LDA run on B2 ZrRu (space group No. 221), biaxially strained by +1.2% in the (001) plane finished: density of states within about 0.2 eV of the Fermi energy = 0.325 states/eV per atom, mean Fermi velocity ⟨vF⟩ = 6.799 10⁵ m/s, strain energy = 5.724 meV atom⁻¹, mean in-plane stress σ∥ (positive = tensile) = 4.730 GPa
PBE run on CoPtCu (space group P3m1), +1.6% biaxial strain in the (0001) plane finished: density of states within about 0.2 eV of the Fermi energy = 0.977 states/eV per atom, mean Fermi velocity ⟨vF⟩ = 3.499 10⁵ m/s, electron spin polarization in an energy window around EF = -63.27 %, maximum local spin moment = 1.769 Bohr magnetons
LAK run on N1 Ti2 (space group No. 166) finished: density of states within about 0.2 eV of the Fermi energy = 0.791 states/eV per atom, mean Fermi velocity ⟨vF⟩ = 3.115 10⁵ m/s
PBEsol run on Cr1 Mo1 N4 W2 (space group No. 8), biaxially strained by -0.75% in the (100) plane (remark: doubtful) finished: density of states within about 0.2 eV of the Fermi energy = 0.533 states/eV per atom
LDA run on FeB-type TiSi (space group Pnma), +2% uniaxial strain along [010] finished: density of states within about 0.2 eV of the Fermi energy = 0.282 states/eV per atom, strain energy = 3.620 meV atom⁻¹, axial stress under uniaxial loading (tensile positive) = 4.544 GPa
SCAN run on Se4 Ta1 W1 (space group No. 187) finished: density of states within about 0.2 eV of the Fermi energy = 0.417 states/eV per atom
r²SCAN run on B3 Fe1 N4 (space group No. 187), at a pressure of 1.5 GPa finished: density of states within about 0.2 eV of the Fermi energy = 0.143 states/eV per atom
PBEsol run on Fe4 Mn1 (space group No. 69) finished: density of states within about 0.2 eV of the Fermi energy = 1.038 states/eV per atom, electron spin polarization in an energy window around EF = 43.33 %, maximum local spin moment = 2.173 Bohr magnetons
PBE run on C4 Mg1 Os2 Zr1 (space group No. 99), biaxially strained by +1% in the (110) plane finished: density of states within about 0.2 eV of the Fermi energy = 0.521 states/eV per atom, strain energy = 2.069 meV atom⁻¹, mean in-plane stress σ∥ (positive = tensile) = 2.741 GPa
LAK run on Co3 N1 V1 (space group No. 221) finished: density of states within about 0.2 eV of the Fermi energy = 0.492 states/eV per atom, electron spin polarization in an energy window around EF = 41.40 %, maximum local spin moment = 1.710 Bohr magnetons
rSCAN run on C1 Hf1 N1 Ti1 (space group No. 160), +1% axial strain in the [11-20] direction finished: density of states within about 0.2 eV of the Fermi energy = 0.299 states/eV per atom, mean Fermi velocity ⟨vF⟩ = 6.631 10⁵ m/s
PBEsol run on C4 Hf1 Nb2 Ti1 (space group No. 12), biaxially strained by +1.2% in the (001) plane finished: density of states within about 0.2 eV of the Fermi energy = 0.325 states/eV per atom, strain energy = 5.941 meV atom⁻¹, mean in-plane stress σ∥ (positive = tensile) = 7.385 GPa
SCAN run on Hf1 N4 Ti1 Zr2 (space group No. 25), biaxially strained by -1% in the (001) plane finished: density of states within about 0.2 eV of the Fermi energy = 0.261 states/eV per atom
PBE run on ScRe2SiC (space group Cmcm) finished: density of states within about 0.2 eV of the Fermi energy = 0.451 states/eV per atom
LDA run on Au1 Mn2 Ni1 Sb2 (space group No. 160) finished: density of states within about 0.2 eV of the Fermi energy = 0.341 states/eV per atom, electron spin polarization in an energy window around EF = 7.03 %, maximum local spin moment = 3.801 Bohr magnetons
r²SCAN run on Hf1 Ni1 Si4 Ti2 (space group No. 6), biaxially strained by +1.5% in the (100) plane finished: density of states within about 0.2 eV of the Fermi energy = 0.538 states/eV per atom, strain energy = 4.246 meV atom⁻¹, mean in-plane stress σ∥ (positive = tensile) = 3.094 GPa
r2SCAN+rVV10 run on 1T-PtSe2 (space group P-3m1) (remark: doubtful: it relaxed to a cell whose proportions differ from the given one's by over 8%) finished: density of states within about 0.2 eV of the Fermi energy = 0.103 states/eV per atom
LDA run on Ga2 N1 P1 (space group No. 187) (remark: doubtful) finished: density of states within about 0.2 eV of the Fermi energy = 0.075 states/eV per atom
PBEsol run on Na5 Ni1 O2 S1 (space group No. 123), ε_biax = +2% in the (100) plane, all other strains zero finished: density of states within about 0.2 eV of the Fermi energy = 0.612 states/eV per atom, electron spin polarization in an energy window around EF = -100 %, maximum local spin moment = 0.786 Bohr magnetons, strain energy = 4.536 meV atom⁻¹, mean in-plane stress σ∥ (positive = tensile) = 1.967 GPa
PBE run on TaWCo6 (space group P4/mmm), -1.2% uniaxial strain along [110] finished: density of states within about 0.2 eV of the Fermi energy = 0.910 states/eV per atom, electron spin polarization in an energy window around EF = 10.13 %, maximum local spin moment = 0.213 Bohr magnetons, strain energy = 2.208 meV atom⁻¹, axial stress under uniaxial loading (tensile positive) = -4.883 GPa
revPBE run on Nb2CSi (space group R-3m) finished: density of states within about 0.2 eV of the Fermi energy = 0.711 states/eV per atom, mean Fermi velocity ⟨vF⟩ = 4.439 10⁵ m/s
PBE run on Co3 Mn2 Pt2 (space group No. 139) finished: density of states within about 0.2 eV of the Fermi energy = 1.283 states/eV per atom, electron spin polarization in an energy window around EF = -33.68 %, maximum local spin moment = 1.734 Bohr magnetons
PBEsol run on Cd3 S5 Zn2 (space group No. 139), at the lattice parameters of Mg₃Zn₂S₅ (remark: doubtful) finished: density of states within about 0.2 eV of the Fermi energy = 0.099 states/eV per atom
r²SCAN run on Ge1 Sb2 Te4 (space group No. 166) finished: density of states within about 0.2 eV of the Fermi energy = 0.311 states/eV per atom